Simulation summary

Task: estimate the BLYP+D3(BJ) result for Mg3HgZn2S6 [Cm, no. 8].
Answer: orientationally averaged effective hole mass (harmonic average) 0.628 m₀

Task: estimate the r²SCAN result for SrCu2O2 [I41/amd, no. 141] ([110] axis strained uniaxially by +2.25%).
Answer: orientationally averaged effective hole mass (harmonic average) 0.808 m₀, strain energy 1.248 meV atom⁻¹ and uniaxial normal stress (compression negative) 1.276 GPa

Q: What does r²SCAN give for Sc5CuSe6S2 [R3m]?
A: The orientationally averaged effective hole mass (harmonic average) is 0.920 m₀.

Task: estimate the r2SCAN+SOC result for Cs2Ca2H2Cl3F [Cmcm, no. 63] (remark: doubtful).
Answer: orientationally averaged effective hole mass (harmonic average) 1.679 m₀

Task: estimate the mBEEF result for BaMgC2N4 [R-3m, no. 166] (remark: doubtful).
Answer: orientationally averaged effective hole mass (harmonic average) 1.129 m₀

Task: estimate the rev-vdW-DF2 result for Ge4SSe2Te [Pm] (+4.5% shear strain between [010] and [100]).
Answer: orientationally averaged effective hole mass (harmonic average) 0.302 m₀, strain energy 6.285 meV atom⁻¹ and stress in shear 1.844 GPa

Task: estimate the r2SCAN+D3(BJ)+SOC result for C5H7I2N5 [Pnma, no. 62] (remark: doubtful).
Answer: orientationally averaged effective hole mass (harmonic average) 4.217 m₀

Task: estimate the r²SCAN result for Cd8Mg2SeSTe8 [P1, no. 1] (under 3 GPa pressure).
Answer: orientationally averaged effective hole mass (harmonic average) 0.282 m₀

Q: What does PBEsol give for Cd3HgZnS5 [R3m, no. 160]?
A: The orientationally averaged effective hole mass (harmonic average) is 0.240 m₀.

Q: What does mBEEF give for Al4NP2As [P3m1, no. 156]?
A: The orientationally averaged effective hole mass (harmonic average) is 0.358 m₀.

Q: What does rev-vdW-DF2 give for NaAg2PCl6 [R3, no. 146]?
A: The orientationally averaged effective hole mass (harmonic average) is 1.152 m₀.

Q: What does mBJ give for C12H10Cl2CdN2O4 [P-1, no. 2] (remark: doubtful)?
A: The orientationally averaged effective hole mass (harmonic average) is 2.432 m₀.

Q: What does WC give for HfZrMo4O16 [C2, no. 5] ((001) in-plane biaxial strain of +1%) (remark: doubtful)?
A: The orientationally averaged effective hole mass (harmonic average) is 2.089 m₀.

Q: What does r²SCAN give for PbCl2-type CdF2 ((010) in-plane biaxial strain of +1%) (remark: doubtful)?
A: The orientationally averaged effective hole mass (harmonic average) is 5.438 m₀.

Task: estimate the r²SCAN result for Fr4CuBr3 [Cmmm] (remark: doubtful).
Answer: orientationally averaged effective hole mass (harmonic average) 1.884 m₀

Task: estimate the TM result for Sr2ZrPbO6 [Pmma, no. 51].
Answer: orientationally averaged effective hole mass (harmonic average) 2.827 m₀ and energy relative to the C2/m ordering 1.982 meV atom⁻¹

Task: estimate the PBEsol result for spinel In2CdS4.
Answer: orientationally averaged effective hole mass (harmonic average) 0.932 m₀
In experiments on it, the hole mass is 0.3 m_e.

Task: estimate the revTPSS result for ZrMoWO8 [Cm, no. 8] (under 6 GPa pressure).
Answer: orientationally averaged effective hole mass (harmonic average) 1.805 m₀

Task: estimate the rVV10 result for C6H4ClNO [P21, no. 4] (under 1 GPa pressure) (remark: doubtful).
Answer: orientationally averaged effective hole mass (harmonic average) 4.285 m₀

Q: What does r2SCAN-L give for CaCdPH [P63mc] (-2% biaxial strain in the (0001) plane)?
A: The orientationally averaged effective hole mass (harmonic average) is 0.538 m₀, the strain energy is 5.576 meV atom⁻¹ and the ⟨σ∥⟩ (tension positive) is -2.359 GPa.

Task: estimate the HLE17 result for SiO2 [Cc, no. 9] (applied [010]–[001] shear of +4.5%) (remark: doubtful).
Answer: orientationally averaged effective hole mass (harmonic average) 2.422 m₀

Task: estimate the PBEsol result for Li2PbGeS3Se [Cmc21, no. 36] (Cm-type order, 39% pairs of dissimilar atoms).
Answer: orientationally averaged effective hole mass (harmonic average) 0.606 m₀ and total energy with respect to the Cm configuration with 50% unlike-atom pairs 0.628 meV atom⁻¹

Q: What does r²SCAN give for MgPb3SnSe5 [R3m]?
A: The orientationally averaged effective hole mass (harmonic average) is 0.150 m₀.

Task: estimate the r²SCAN result for Ba3Sc2Cu2O5S2 [I4/mmm] (+0.5% biaxial strain in the (110) plane).
Answer: orientationally averaged effective hole mass (harmonic average) 1.310 m₀, strain energy 0.345 meV atom⁻¹ and ⟨σ∥⟩ (tension positive) 0.883 GPa

Task: estimate the TASK result for BaGaBO4 [Pnma] (on the lattice of PbGaBO4).
Answer: orientationally averaged effective hole mass (harmonic average) 2.338 m₀

Q: What does PBEsol give for RbCuMgS2 [Cmme, no. 67] (remark: doubtful)?
A: The orientationally averaged effective hole mass (harmonic average) is 0.910 m₀.

Task: estimate the r²SCAN result for CaGaAsO [P63mc, no. 186] (applied [0001]–[1-100] shear of +1.5%).
Answer: orientationally averaged effective hole mass (harmonic average) 0.235 m₀, strain energy 0.435 meV atom⁻¹ and stress in shear 0.492 GPa

Q: What does PBEsol give for lonsdaleite Si?
A: The orientationally averaged effective hole mass (harmonic average) is 0.262 m₀.
In experiments on Si (Fd-3m), the hole mass is 0.54 m_e.

Task: estimate the rVV10 result for Ge2HCl5 [P21/c].
Answer: orientationally averaged effective hole mass (harmonic average) 2.697 m₀

Task: estimate the r²SCAN result for SrZrTi2O7 [C2, no. 5] (cell parameters taken from CaZrTi2O7).
Answer: orientationally averaged effective hole mass (harmonic average) 2.099 m₀

Task: estimate the TASK result for Cs2CdSbH [P21/m] (remark: doubtful).
Answer: orientationally averaged effective hole mass (harmonic average) 2.838 m₀

Q: What does SCAN give for Ba2AuSe2Br [R-3m, no. 166] (remark: doubtful)?
A: The orientationally averaged effective hole mass (harmonic average) is 1.902 m₀.